Calculated properties

AuZn5 (space group F-43m)
functional: DFT-HSE06
remark: doubtful: it includes the strain energy of another functional's geometry
heat of formation: 0.00 eV atom⁻¹

RbSbF4 (space group C2)
functional: DFT-PBEsol
heat of formation: -2.53 eV atom⁻¹

Ni5Mn3 (space group I4/mmm)
functional: DFT-PBEsol
heat of formation: 0.04 eV atom⁻¹

CdLa2MnO6 (space group R3), R3 order with 57% unlike pairs
functional: AM05
remark: doubtful: it includes the strain energy of another functional's geometry
heat of formation: -2.55 eV atom⁻¹